Computed values

Compound & Space group & System & Theory & Remark & ¹¹⁵In nuclear quadrupole coupling constant [MHz] & Site spin magnetisation (Voronoi-cell integration) [electrons] \\
\hline
bixbyite In₂O₃ & Ia-3 & Cu substitutional on In, charge +1, spin 3/2, on the In site with 6 O at a mean 2.18 Å, about C1 symmetry, nucleus: In with 5 O at 2.09 to 2.18 Å, 3.49 Å from the atom with the most spin & r²SCAN on HSE06 geometries & the ground state is unsure & -136 & -0.006 \\
InGaZnO4 & P2/m & Si on Ga's site next to a vacancy of Zn, Ga and Zn ordered in rows, charge 0, spin 1/2, about C1 symmetry, nucleus: In with 6 O at 2.10 to 2.28 Å, 4.59 Å from the atom with the most spin & DD-PBE0 on HSE06 geometries & this charge is never the stable one & 227 & 0.000 \\